DFT results

At the GGA-PBEsol level, an α-In2Se3-type monolayer of Al2Se3 at the transition state of uniform reversal with its dipole opposite to the polar form's (lower metal fourfold and upper metal sixfold coordinated, perpendicular applied field D/ε0, positive when pointing up, clamped-ion) (remark: not checked against measurements) shows an energy difference E − E(polar) under a -2 V/nm external field of 106.68 meV per 5-atom cell, an energy difference E − E(polar) under a -1 V/nm external field of 86.97 meV per 5-atom cell, an energy difference E − E(polar) under a -0.4 V/nm external field of 75.18 meV per 5-atom cell, an energy difference E − E(polar) under a 0 V/nm external field of 67.32 meV per 5-atom cell, an energy difference E − E(polar) under a 0.4 V/nm external field of 59.48 meV per 5-atom cell and an energy difference E − E(polar) under a 1 V/nm external field of 47.74 meV per 5-atom cell.